## amorphous In-Ga-Zn-O (In:Ga:Zn = 2:1:1), O atom (neighbours Zn at 1.88 Å (which has 4 O), Zn at 1.89 Å (4 O), In at 2.09 Å (6 O)), quenched, defect-free, sample ID 3, 1 eV broadening applied, energy calibrant: measured ZnO peak
LAK with a full core hole on r²SCAN geometries results
remark: such values missed their lab check; a learned potential made the glass
onset of the O K-edge absorption (where the cross-section reaches 0.25 Mb): 531.77 eV
centroid of the O K-edge absorption (over 528 to 548 eV): 538.27 eV
peak energy of the O K-edge absorption (1st of 2 peaks): 534.4 eV
peak energy of the O K-edge absorption (2nd of 2 peaks): 537.5 eV

## amorphous form of InGaZnO4, O atom (bonded to 3 In and 1 Zn; 2.82 Å from the defect) at an O vacancy (charge 0; the missing O was bonded to 1 In and 2 Zn; nearest metals Zn at 1.9 Å, In at 1.9 Å, Zn at 2.3 Å, Ga at 2.8 Å and Ga at 3.0 Å)
HSE06 on r²SCAN geometries results
remark: such values missed their lab check; a learned potential made the glass
quadrupole coupling C_Q of ¹⁷O: -3.00 MHz

## V + Os system (two neutral atoms in free space), most stable electronic state found, E = 0 for the dissociated atoms
scalar-relativistic LDA results
remark: not checked against measurements
interaction energy (0.7 Å apart): 668.1 eV
interaction energy (0.8 Å apart): 373.6 eV
interaction energy (0.9 Å apart): 212.7 eV

## amorphous sp²-bonded BN, one He atom, at one cell's lowest site, centred 3.14 Å from the nearest atom of the undisturbed glass, closest contact He to B 3.14 Å
PBE0-D3(BJ) on r²SCAN+rVV10 geometries results
remark: not checked against measurements; the glass is a bond-switching model
solution energy (from the free gas, negative if bound): -0.05 eV

## formation of the Cl⁺ fragment ion from gaseous MoSCl3⁺ by neutral loss of MoSCl2
ωB97M-V//ωB97X-D3(BJ) results
remark: not checked against measurements
dissociation energy at 0 K: 7.89 eV

## aqueous complex formation ([Zn(H2O)6]^2+ + SO4^2- = [Zn(SO4)(H2O)5] + H2O), ligand, in any protonation state: sulfate
LC-ωPBE-D3(BJ)/SMD//B3LYP-D4 with no outer waters results
remark: the same calculation in ωB97M-V/SMD missed its lab check; the method's mean absolute error on like measurements is 8.8 log units
log10 of the binding constant at 25 °C: 9.5

## B_Si defect 4.5 Å beneath the Mo/Si-terminated tetragonal MoSi2(110) surface
rev-vdW-DF2 results
height of B above the clean surface's top atoms: -4.59 Å
displacement of B from the lattice site: 0.16 Å
distance from B to the nearest Si: 2.41 Å
distance from B to the nearest Mo: 2.49 Å
Bader charge of B: -0.52 e
largest displacement of a host atom: 0.12 Å

## an O vacancy near the interface of HfO2/SiO2 on Si(001), 0.1 Å into the amorphous HfO2 from interface 2, the first interface of SiO2 with HfO2, at a site bonded to 2 Hf + 1 Si
r2SCAN meta-GGA results
remark: one site in one model; shallow levels aren't counted; a nearby site is lower; a lower state of another sort isn't counted; the defect moves or rebonds away from this site; includes a wider rearrangement of the stack; a lower structure may be missing
stable charge with the Fermi level at the VBM of Si: 2 e
stable charge with the Fermi level at the CBM of Si: 0.00 e